Q: What does DFT (LDA) give for the (110) surface of Ti3GeC (Cmcm) (6.0 Å film)?
A: The vacuum work function is 3.34 eV.

Task: estimate the GW (G0W0 from r2SCAN) result for an In(Te) center in monoclinic F3KOTe (P21) (In doping level: 25%).
Answer: calculated E_gap (HOMO-LUMO) 5.272 eV